Computed values

Ga-Zn-O in the amorphous phase (Ga:Zn at. ratio 5:1), Ga atom (with a share of the trapped electrons; neighbours O at 1.91, 1.91 and 1.92 Å; nearest metal Ga at 2.48 Å; 2.0 Å from the defect) at an O vacancy holding one H (charge -1; as H on metal; the missing O was bonded to 3 Ga; nearest metals Ga at 1.3 Å, Ga at 2.0 Å, Ga at 2.4 Å, Ga at 3.0 Å and Ga at 3.5 Å) | r2SCAN (remark: such values missed their lab check; a learned potential made the glass; metals trap two of the electrons, and in HSE06 such forms are almost never as stable as charge +1; the sign means little, as η is near 1) | quadrupole coupling C_Q of ⁷¹Ga 27.9 MHz | field-gradient asymmetry η 0.92